NiC2O4 (P21/c) by HSE06 -> theoretical electronic band gap 4.92 eV
Au2LaNi (Cmcm, no. 63) by r2SCAN -> heat of formation -0.62 eV/atom